## Ga23GeSe12S12 [P31m]
HSE06+D3(BJ) results
remark: doubtful
calculated largest eigenvalue gap in the neighborhood of the Fermi level: 0.775 eV